With RPBE//r²SCAN+rVV10, we obtain for the reaction Ni* + 2 Cl* + 2 CH3COOH(g) → Ni vacancy + Ni(CH3COO)2(g) + 2 HCl(g) at a top Ni atom (originally bonded to 5 Cl) on NiCl2 (10-14) (1.44 nm² surface cell) (remark: r2SCAN+rVV10 missed its lab check on which materials etch; a structure isn't fully relaxed; another spin state is close in energy) a total reaction energy per atom removed of 1.76 eV.

With ωB97M-V//r²SCAN+rVV10, we obtain for the etch reaction HfF4(s) + 3 iPrOH(g) → HfF(OiPr)3(g) + 3 HF(g) of HfF4 in its bulk form (C2/c) (remark: only r2SCAN+rVV10 has a lab check's verdict) a total reaction energy per atom removed of 3.89 eV.

With RPBE//r²SCAN+rVV10, we obtain for the reaction Co* + 2 Cl* + HCOOH(g) → CoCl(HCOO)(g) + HCl(g) at the added Co atom (originally bonded to 4 Cl) on CoCl2(10-14) with one added CoCl2 unit (1.49 nm² cell) (remark: r2SCAN+rVV10 missed its lab check on which materials etch; its electronic state is in doubt) a total reaction energy per atom removed of 0.74 eV.

Calculations on the etch reaction MgF2(s) + H2O(g) → MgF(OH)(g) + HF(g) of bulk MgF2 (P42/mnm) with r²SCAN+rVV10 yield a total reaction energy per atom removed of 5.04 eV.

With HSE06-D3(BJ)//r²SCAN+rVV10, we obtain for the reaction Ag* + Cl* + C2H6(g) → Ag vacancy + Ag(C2H5)(g) + HCl(g) at a top Ag atom (originally bonded to 4 Cl) on AgCl (100) (1.81 nm² surface cell) (remark: r2SCAN+rVV10 missed its lab check on which materials etch; the whole slab distorted, so it may not be the real surface) a total reaction energy per atom removed of 4.48 eV.

Calculations on the etch reaction GaF3(s) + DME(g) → GaF3(DME)(g) (DME = 1,2-dimethoxyethane) of bulk GaF3 (R-3c) with HSE06-D3(BJ)//r²SCAN+rVV10 (remark: only r2SCAN+rVV10 has a lab check's verdict) yield a total reaction energy per atom removed of 1.18 eV.

With ωB97M-V//r²SCAN+rVV10, we obtain for the reaction Y* + 3 F* + 2 CO(g) → Y vacancy + YF3(CO)2(g) at a top Y atom (originally bonded to 3 O and 3 F) on fluorinated bixbyite Y2O3(111), with 3.1 F per nm² (1.94 nm² cell) (remark: not checked against measurements) a total reaction energy per atom removed of 8.08 eV.

Calculations on the reaction Zr* + 4 F* + CO(g) → Zr vacancy + ZrF4(CO)(g) at a top Zr atom (originally bonded to 6 F; already out on the surface, 6.4 Å from its lattice site) on fluorinated m-ZrO2(-111), F areal density 18.0 × 10¹⁴ cm⁻² (rebuilt surface, 1.33 nm² simulation cell) with rev-vdW-DF2//r²SCAN+rVV10 (remark: not checked against measurements; the surface has many rebuilt forms, and lower ones may exist; the surface is metastable, as it has a lower form) yield a total reaction energy per atom removed of 1.74 eV.

With HSE06-D3(BJ)//r²SCAN+rVV10, we obtain for the reaction Sr* + 2 F* + HNMe2(g) → Sr vacancy + SrF(NMe2)(g) + HF(g) at a top Sr atom (originally bonded to 7 F) on SrF2 (111) (1.29 nm² surface cell) (remark: r2SCAN+rVV10 missed its lab check on which materials etch) a total reaction energy per atom removed of 8.28 eV.

Calculations on the reaction Al* + 3 F* + 3 CH3COOH(g) → Al(CH3COO)3(g) + 3 HF(g) at the added Al atom (originally bonded to 5 F) on α-AlF3(01-12) with one extra AlF3 formula unit (1.92 nm² surface cell) with r²SCAN+rVV10 (remark: this method missed its lab check on which materials etch) yield a total reaction energy per atom removed of 3.07 eV.

Calculations on the etch reaction CdF2(s) + 2 pyridine(g) → CdF2(py)2(g) (py = pyridine) of bulk CdF2 (Fm-3m) with HSE06-D3(BJ)//r²SCAN+rVV10 (remark: only r2SCAN+rVV10 has a lab check's verdict) yield a total reaction energy per atom removed of 1.16 eV.

With r²SCAN+rVV10, we obtain for the etch reaction ZnF2(s) + 2 N2H4(g) → ZnF2(N2H4)2(g) of ZnF2 in its bulk form (P42/mnm) a total reaction energy per atom removed of 0.60 eV.

Calculations on the reaction Ga* + 3 HCl(g) + N2H4(g) → Ga vacancy holding 3 H + GaCl3(N2H4)(g) at a top Ga atom (originally bonded to 3 O) on pristine β-Ga2O3(010) (1.37 nm² surface cell) with rev-vdW-DF2//r²SCAN+rVV10 (remark: not checked against measurements; the surface is metastable, as it has a lower form) yield a total reaction energy per atom removed of -5.10 eV.

With rev-vdW-DF2//r²SCAN+rVV10, we obtain for the reaction Sn* + 4 F* + 2 C2H6(g) → Sn vacancy + SnF2(C2H5)2(g) + 2 HF(g) at a top Sn atom (originally bonded to 6 F) on SnF4 (001) (1.65 nm² surface cell) (remark: r2SCAN+rVV10 missed its lab check on which materials etch) a total reaction energy per atom removed of 4.17 eV.

With HSE06-D3(BJ)//r²SCAN+rVV10, we obtain for the etch reaction NiO(s) + 2 HCl(g) + 2 PMe3(g) → NiCl2(PMe3)2(g) + H2O(g) of bulk NiO (Fm-3m) (remark: only r2SCAN+rVV10 has a lab check's verdict; another spin state is close in energy) a total reaction energy per atom removed of -2.09 eV.

Calculations on the reaction Cu* + CF3COOH(g) → Cu vacancy holding 1 H + Cu(CF3COO)(g) at a top Cu atom (originally bonded to 1 O) on bare Cu2O(111) (1.24 nm² cell) with HSE06-D3(BJ)//r²SCAN+rVV10 (remark: r2SCAN+rVV10 missed its lab check on which materials etch; its electronic state is in doubt) yield a total reaction energy per atom removed of 2.92 eV.

Calculations on the reaction Mn* + 2 Cl* + NH3(g) → Mn vacancy + MnCl(NH2)(g) + HCl(g) at a top Mn atom (originally bonded to 5 Cl) on MnCl2 (10-14) (1.58 nm² surface cell) with RPBE//r²SCAN+rVV10 (remark: r2SCAN+rVV10 missed its lab check on which materials etch) yield a total reaction energy per atom removed of 2.33 eV.

With RPBE//r²SCAN+rVV10, we obtain for the etch reaction LaCl3(s) + 3 CH3SH(g) → La(SCH3)3(g) + 3 HCl(g) of LaCl3 in its bulk form (P63/m) (remark: only r2SCAN+rVV10 has a lab check's verdict) a total reaction energy per atom removed of 4.18 eV.

With RPBE//r²SCAN+rVV10, we obtain for the reaction Pd* + 2 Cl* + 2 PEt3(g) → Pd vacancy + PdCl2(PEt3)2(g) at a top Pd atom (originally bonded to 4 Cl) on α-PdCl2(110) (1.55 nm² cell) (remark: not checked against measurements) a total reaction energy per atom removed of -1.42 eV.

With r²SCAN+rVV10, we obtain for the reaction Ti* + 4 F* + HNMe2(g) → Ti vacancy + TiF3(NMe2)(g) + HF(g) at a top Ti atom (originally bonded to 4 O and 2 F) on fluorinated anatase TiO2(101), with 10.3 F per nm² (1.16 nm² cell) (remark: this method missed its lab check on which materials etch) a total reaction energy per atom removed of 4.41 eV.

With r²SCAN+rVV10, we obtain for the reaction Sc* + 3 F* + CH3SH(g) → Sc vacancy + ScF2(SCH3)(g) + HF(g) at a top Sc atom (originally bonded to 5 F) on ScF3(100) at its fivefold site (1.62 nm² cell) (remark: this method missed its lab check on which materials etch; includes a rearrangement of the surface; the vacancy's form may be peculiar to r2SCAN+rVV10) a total reaction energy per atom removed of 6.33 eV.

Calculations on the reaction Co* + 2 F* + 2 Sn(acac)2(g) → Co vacancy + Co(acac)2(g) + 2 SnF(acac)(g) at a top Co atom (originally bonded to 5 F) on CoF2 (110) (1.25 nm² surface cell) with r²SCAN+rVV10 (remark: this method missed its lab check on which materials etch; another spin state is close in energy) yield a total reaction energy per atom removed of 2.40 eV.

With RPBE//r²SCAN+rVV10, we obtain for the reaction Mg* + 2 Cl* + SMe2(g) → Mg vacancy + MgCl2(SMe2)(g) at a top Mg atom (originally bonded to 5 Cl) on MgCl2 (10-14) (1.56 nm² surface cell) (remark: not checked against measurements) a total reaction energy per atom removed of 1.27 eV.

With ωB97M-V//r²SCAN+rVV10, we obtain for the etch reaction 1/2 Sc2O3(s) + 3 Hhfac(g) → Sc(hfac)3(g) + 1.5 H2O(g) of Sc2O3 in its bulk form (Ia-3) (remark: only r2SCAN+rVV10 has a lab check's verdict; the last uptake includes an O atom's return to its site) a total reaction energy per atom removed of -0.57 eV.

Calculations on the reaction Fe* + 3 F* + 3 Hhfac(g) → Fe vacancy + Fe(hfac)3(g) + 3 HF(g) at a top Fe atom (originally bonded to 5 F) on five-coordinate site of FeF3(01-12) (1.33 nm² surface cell) with ωB97M-V//r²SCAN+rVV10 (remark: r2SCAN+rVV10 missed its lab check on which materials etch; another spin state is close in energy) yield a total reaction energy per atom removed of 3.23 eV.

Calculations on the etch reaction LiF(s) + 2 CH3CN(g) → LiF(CH3CN)2(g) of LiF in its bulk form (Fm-3m) with rev-vdW-DF2//r²SCAN+rVV10 (remark: only r2SCAN+rVV10 has a lab check's verdict) yield a total reaction energy per atom removed of 1.31 eV.

With rev-vdW-DF2//r²SCAN+rVV10, we obtain for the reaction Pb* + 2 F* + SiI4(g) → Pb vacancy + PbFI(g) + SiFI3(g) at a top Pb atom (originally bonded to 7 F) on (111) face of β-PbF2 (1.35 nm² surface cell) (remark: r2SCAN+rVV10 missed its lab check on which materials etch; may include a rearrangement of the surface; the vacancy's form may be peculiar to r2SCAN+rVV10) a total reaction energy per atom removed of 2.20 eV.

Calculations on the reaction Al* + 3 F* + en(g) → Al vacancy + AlF3(en)(g) (en = ethylenediamine) at a top Al atom (originally bonded to 3 F and 3 O) on fluorinated α-Al2O3(0001), with 10.2 F per nm² (in a rebuilt form of the surface, 1.37 nm² cell) with ωB97M-V//r²SCAN+rVV10 (remark: not checked against measurements; the surface has many rebuilt forms, and lower ones may exist) yield a total reaction energy per atom removed of 2.55 eV.

Calculations on the reaction Y* + 3 F* + 2 HI(g) → Y vacancy + YFI2(g) + 2 HF(g) at a top Y atom (originally bonded to 8 F) on YF3 (010) (1.66 nm² surface cell) with r²SCAN+rVV10 (remark: this method missed its lab check on which materials etch) yield a total reaction energy per atom removed of 6.67 eV.

With ωB97M-V//r²SCAN+rVV10, we obtain for the reaction Ba* + 2 F* + 2 Al(CH3)3(g) → Ba vacancy + Ba(CH3)2(g) + 2 AlF(CH3)2(g) at a top Ba atom (originally bonded to 7 F) on BaF2 (111) (1.48 nm² surface cell) (remark: r2SCAN+rVV10 missed its lab check on which materials etch) a total reaction energy per atom removed of 7.71 eV.

Calculations on the etch reaction CuCl2(s) + Hdmae(g) → CuCl(dmae)(g) + HCl(g) (dmae = 2-dimethylaminoethoxide) of bulk CuCl2 (C2/m) with HSE06-D3(BJ)//r²SCAN+rVV10 (remark: only r2SCAN+rVV10 has a lab check's verdict) yield a total reaction energy per atom removed of 1.85 eV.

With r²SCAN+rVV10, we obtain for the reaction Zr* + 4 F* + 3 CH3OH(g) → Zr vacancy + ZrF(OCH3)3(g) + 3 HF(g) at a top Zr atom (originally bonded to 6 F) on amorphous ZrF4 (a-ZrF4) (1.39 nm² surface cell) (remark: this method missed its lab check on which materials etch; one site of one small amorphous model) a total reaction energy per atom removed of 4.33 eV.